C14H14Cl2HgN2O in P-1 / PBEsol+D3(BJ) (remark: doubtful) / effective mass of electrons 4.37 mₑ
SiN2 in Pa-3, +1.2% biaxial strain in the (001) plane / GFN1-xTB (tight binding) (remark: doubtful) / effective mass of electrons 1.89 mₑ